When a single Mo adatom on 1 ML pseudomorphic Nb/W(110) is calculated with r2SCAN+rVV10 (remark: the added element's arrangement is assumed), the shortest distance to an Nb atom at the most stable adsorption site is 2.46 Å, the vertical distance above the outermost atom of the clean surface, at the minimum-energy site is 1.83 Å, the Bader charge at the most stable site is -0.47 e and the adatom local spin magnetic moment, magnitude, by Hirshfeld analysis at the energetically most favorable site is 0.00 Bohr magnetons.